DFT results

Within SCAN, Cs$_2$TeN$_2$ (space group R$\bar{3}$m, rhombohedral) is found to have a mean electron mass of 1.20 electron masses. Rb$_5$AuO$_2$Te (space group P4/mmm, tetragonal) was studied in GGA-PBEsol, where its mean electron mass equals 0.92 electron masses.